Computed values

Within DD-PBE0, a peroxide-type STH defect (q = +2) in a-InGaZnO (In/Ga/Zn = 3/1/2) (on atoms within a few Å of an O site at the top of the valence band, originally bonded to Ga at 1.86 Å, Zn at 1.98 Å, Zn at 2.16 Å, In at 2.21 Å) (remark: a learned potential made the glass; not checked against measurements, and a related check on crystals missed; a single hole may be bound too weakly; one site in one model) is found to have an effective correlation energy U of -0.33 eV.
Hf0.5Zr0.5O2 + 6.25 at.% Al (cation basis), orthorhombic Pbca, antipolar, with 1.56% of O sites empty to balance the dopant charge (coherent with the (001) plane of the polar phase at -3% biaxial strain, in its own most stable orientation, one SQS supercell (Hf15Zr15Al2O63)) was studied in r2SCAN meta-GGA (remark: not checked against measurements), where its minimum pseudocubic lattice parameter equals 4.879 angstrom, its pseudocubic lattice parameter bpc, with apc ≤ bpc ≤ cpc equals 5.103 angstrom and its length of the longest pseudocubic cell edge equals 5.267 angstrom.
Within DD-RSH-CAM, the Be_Al defect in α-AlF3 (R-3c, rhombohedral) (remark: a lower state may be missing; this method missed its lab check on levels) is found to have a zero-phonon energy for electron capture at a centre of charge 0 of 10.26 eV, a Franck–Condon shift for electron capture at charge 0 of 2.51 eV, a ⟨ħω⟩ (e⁻ capture, initial q = 0) of 66 meV, a lower bound on the HR factor for electron capture at charge 0 of 37.9, a classical electron capture barrier ΔEb (initial charge 0) of 5.99 eV and a luminescence band maximum for radiative capture of an electron by the defect with charge 0 of 7.75 eV.
Within ωB97M-V//r2SCAN+rVV10, the reaction Sc* + 3 F* + 2 Ga(NMe2)3(g) → Sc vacancy + ScF(NMe2)2(g) + 2 GaF(NMe2)2(g) at a top Sc atom (originally bonded to 5 F) on ScF3(100) at its fivefold site (1.62 nm² surface cell) (remark: r2SCAN+rVV10 missed its lab check on which materials etch; the vacancy's form may be peculiar to r2SCAN+rVV10) is found to have an energy of the overall reaction per atom removed of 6.70 eV.
A C atom (in C10H9ClHf; bonded to H, 2 C and Hf, and to Mo of the surface; one of 2 alike) of reacted HfCp2Cl2 (split into C10H9ClHf (on Mo), H (on Mo) and Cl (on Mo)) on bare Mo(110) (coverage 0.89 per nm²) was studied in r2SCAN ΔSCF on r2SCAN+rVV10 geometries (remark: its lab check passed, but had no case like this; other products may be lower), where its C 1s binding energy (referenced to the Fermi level, calibrated to one measured line) equals 284.40 eV.
The reaction WCl5 → WCl4* + Cl* (with one of the surface's O pulled off it and onto the W, so that the unit has no bond to the surface) on Cu2O(100) surface bearing 5.6 bridging OH groups per nm², representing the native oxide of copper (1.43 nm² supercell) was studied in r2SCAN+rVV10 (remark: this method missed its lab check on barriers; a lower path may exist), where its apparent barrier (transition state vs. separated reactants) equals -1.88 eV.
Interstitial C in beta-Si3N4 (P63/m) (net spin 2 μB at charge 0 and 1 μB at charge -1) was studied in HISS (remark: this method missed its lab check), where its transition level ε(0/-1) measured from the VBM equals 3.02 eV and its transition level ε(0/-1) measured down from the CBM equals 3.60 eV.
Within transition-state theory on rev-vdW-DF2//r2SCAN+rVV10, the reaction Hf(NMe2)4 → Hf(NMe2)3* + NMe2* (Hf(NMe2)4 = tetrakis(dimethylamido)hafnium) at a full inhibitor layer of butanethiol (bound by BuSH + OH* → C4H9S* + H2O; 4.1 per nm²), less one molecule per cell, on a-MoO3 with 4.1 OH/nm² (Mo native oxide model) (supercell area 1.46 nm², p_gas = 10 Pa) (remark: not checked against measurements; from a constrained structure, not a true saddle; in the adsorbed product the ligand only bridges to the surface; one patch of a glass that a learned potential made; the product can fall back, so it assumes a further step that takes 1 s; with estimated vibrations) is found to have a log10 of the site-normalised net rate (s⁻¹) at 150 °C, parallel reactions not considered of -8.5, a log10 of the site-normalised net rate (s⁻¹) at 250 °C, parallel reactions not considered of -10.0 and a log10 of the site-normalised net rate (s⁻¹) at 350 °C, parallel reactions not considered of -10.9.